Po2 S1 Se1 Zn4 in I-42m
functional: TASK
hole mass (harmonic mean over directions): 0.224 m_e

Hg1 Mg3 Te4 in Pmm2
functional: HSE06 hybrid DFT
hole mass (harmonic mean over directions): 0.538 m_e

Cl2 Sn1 in C2/m, freestanding sheet, 2-layer
functional: r2SCAN meta-GGA
hole mass (harmonic mean over directions): 1.743 m_e

S1 Se3 Te2 Y4 in C2
functional: GGA-PBEsol
hole mass (harmonic mean over directions): 0.326 m_e
shear modulus (Hill average): 22.76 GPa
Young's modulus (Hill average): 58.06 GPa
highest zone-centre vibration of the computed cell: 265.0 cm⁻¹
energy of mixing from Y2Se2Te and Y2S2Te in the Immm structure: 3.746 meV/atom
Poisson's ratio (Hill average): 0.275

Ga4SiGeTe2 in I-4
functional: r2SCAN meta-GGA
hole mass (harmonic mean over directions): 0.134 m_e
shear modulus (Hill average): 34.40 GPa
Young's modulus (Hill average): 85.43 GPa
energy of mixing from Ga2GeTe and Ga2SiTe in the I-42d structure: 0.450 meV/atom
Poisson's ratio (Hill average): 0.242
longitudinal speed of sound in a polycrystal: 4.478 km/s

As1 O3 Sr1 in C2/m
functional: PBEsol+D3
remark: doubtful
hole mass (harmonic mean over directions): 0.694 m_e

Ge1 O10 Si1 Sn2 Zn2 in C2
functional: SG4
remark: doubtful
hole mass (harmonic mean over directions): 1.470 m_e

Sn4GeS4Se6 in Cm
functional: r2SCAN+D3(BJ)-ATM
hole mass (harmonic mean over directions): 0.520 m_e